Simulation summary

Sc3Tl2InSe6 [C2/m]
functional: r2SCAN+rVV10
volume per atom: 25.4 Å³/atom